Calculated properties

Task: estimate the r2SCAN+U shifted to the HSE06 gap result for tetragonal MnK2Cl2F2 (No. 139).
Answer: onset of direct absorption at 1 per μm 6.12 eV, calculated onset above band gap 0.54 eV, onset of direct absorption at 10 per μm 7.28 eV, direct absorption at 589 nm 0.00 per μm and efficiency of an ideal solar cell 0.5 μm thick by direct absorption 0.0 %

Task: estimate the r²SCAN result for SmCo9Si4 (I4/mcm).
Answer: width of hyperbolic range 0.00 eV and mean interband ε2 from 800 to 2500 nm 47

Q: What does r²SCAN give for Sr3Zn2Al9 (Immm)?
A: The electrons per atom (filled shells, Zn 3d) is 9.9, the band centre from the Fermi level (filled shells, Zn 3d) is -7.69 eV, the electrons per atom (filled shells, Al 3p) is 2.5 and the band centre from the Fermi level (filled shells, Al 3p) is -2.82 eV.

Q: What does r²SCAN give for tetragonal IrCa2Ge2 (No. 127)?
A: The calculated band gap with spin-orbit coupling is 0.00 eV.

Task: estimate the r2SCAN+rVV10 result for monoclinic CaSr5Br12 (No. 12).
Answer: mean Bader charge (Sr) 1.59 e, mean Bader charge (Ca) 1.58 e and mean Bader charge (Br) -0.79 e

Task: estimate the r²SCAN result for monoclinic ZnAuSr2N (No. 11).
Answer: states at the Fermi level per eV per atom of its element (Sr 4d) 0.39, states at the Fermi level per eV per atom of its element (Au 5d) 0.037, states at the Fermi level per eV per atom of its element (Zn 3d) 0.018 and states at the Fermi level per eV per atom of its element (N 2p) 0.25

Q: What does r²SCAN give for SrNi2P2 (P4/nmm)?
A: The mean Bader charge (Sr) is 1.36 e, the mean Bader charge (Ni) is 0.02 e and the mean Bader charge (P) is -0.70 e.

Q: What does r2SCAN+rVV10 give for triclinic IBr4 (No. 1)?
A: The mean Bader basin volume (I) is 34.7 Å³ and the mean Bader basin volume (Br) is 34.6 Å³.

Q: What does r2SCAN+rVV10 give for monoclinic LiSH·H2O (No. 12)?
A: The distance to the next valence band is 0.00 eV.

Q: What does r2SCAN with spin–orbit coupling give for orthorhombic K3MgCO7P (No. 59)?
A: The valence spin splitting is 0.00 meV, the valence spin splitting coefficient α is 0.00 eV Å, the conduction spin splitting is 0.00 meV and the conduction spin splitting coefficient α is 0.00 eV Å.

Task: estimate the r2SCAN+U+rVV10 result for orthorhombic VOI (No. 59).
Answer: formation energy -1.59 eV/atom

Q: What does r²SCAN give for ZrFe4Au (F-43m)?
A: The sizes of spin moments (with spin-orbit coupling, Zr) is 0.60 μB, the sizes of spin moments (with spin-orbit coupling, Fe) is 2.66 μB and the net spin moment (with spin-orbit coupling) is 9.27 μB per formula unit.